Calculated properties

Compound & Symmetry & Functional & Shear modulus [GPa] & Young's modulus [GPa] \\
\hline
Mn₂CdCuO₆ & C2/m, #12 & r2SCAN+U & 53 & 137 \\
Sr₃Ge₂O₇ & I4/mmm, #139 & r2SCAN & 96 & 237 \\
Ag₄GeO₄ & P4₂/n, #86 & r2SCAN & 10 & 29 \\
B11 AuTi & P4/nmm, #129 & PBEsol & 70 & 185 \\
VCuF₆ & P1̄, #2 & r2SCAN & 27 & 62 \\
WTeS & P3̄m1, #164 & r2SCAN+rVV10 & 23 & 59 \\
C15 CaPt2 & Fd-3m & r2SCAN & 65 & 171 \\
βI-CoLi₂SiO₄ & - & r2SCAN+U & 47 & 122 \\
Pd₄Te & Fdd2, #43 & r2SCAN & 22 & 62 \\
Co₈FeZr₃ & P4̄m2, #115 & r2SCAN & 72 & 189 \\
CoB & Pnma, #62 & PBEsol & 164 & 422 \\
Pt3Ga7 & Im-3m & r2SCAN & 56 & 146 \\
Bi4Te3 & R-3m & r2SCAN+rVV10 & 19 & 47 \\
WHfO₄ & I4₁/amd, #141 & r2SCAN+U & 148 & 378 \\
SnHgCu₂TeSe₃ & Cm, #8 & r2SCAN+rVV10 & 20 & 55 \\
Sn₃Mg₆La₂ & P6̄2m, #189 & r2SCAN & 35 & 84 \\
Ga₂Te₂Se & Cc, #9 & r2SCAN+rVV10 & 20 & 49 \\
SnMn₇N₂ & P4/mmm, #123 & r2SCAN & 66 & 162 \\
Ga₂Sc₂La₂O & I4/mmm, #139 & r2SCAN & 45 & 109 \\
SnIn₂Se & I4̄2d, #122 & r2SCAN+rVV10 & 17 & 45 \\
NiMgSi₂ & P2₁/m, #11 & r2SCAN & 48 & 126 \\
Co₁₀Sr₁₂O₂₇ & P1, #1 & r2SCAN+U & 48 & 124 \\
perovskite GaDyO₃ & - & r2SCAN & 95 & 248 \\
GaMgAgTe₃ & C222₁, #20 & r2SCAN & 16 & 42 \\
In₃Ag₂Mg & P4̄m2, #115 & r2SCAN & 19 & 50 \\
ZnPt₂Ti₃ & Pmma, #51 & r2SCAN & 82 & 212 \\
ε-FeO₂H & Pmn2₁, #31 & r2SCAN+U & 91 & 226 \\
Al₃AuHf₂ & R3̄m, #166 & r2SCAN & 95 & 233 \\
PrGeO & R3̄m, #166 & r2SCAN & 53 & 133 \\
MnV2O4 & Fd-3m & r2SCAN & 47 & 129 \\
Ru₃Hf₂Y & P3̄m1, #164 & r2SCAN & 86 & 222 \\
Hg₅Nd₂ & Ibam, #72 & r2SCAN & 21 & 56 \\